At the DFT (r2SCAN) level, TiSnO$_{4}$ [I$\bar{4}$m2, tetragonal] shows an energy of mixing from TiO2 and SnO2 in the I41/amd structure of 37.92 meV/atom.
According to hybrid DFT (HSE06), GaPSSe$_{3}$ [P1, triclinic] has an energy of formation of -0.39 eV/atom.
At the optB88-vdW level, WIrRh$_{2}$ [Cmcm, orthorhombic] (remark: doubtful: it includes the strain energy of another functional's geometry) shows an energy of formation of -0.30 eV/atom.
According to DFT-PBEsol, MgTiO$_{3}$ (magnesium titanate) [R32, rhombohedral] has an energy of formation of -2.82 eV/atom. In the lab, MgTiO3 (R-3) shows a formation enthalpy of -1571.8 kJ/mol, or -3.2581 eV/atom (298 K).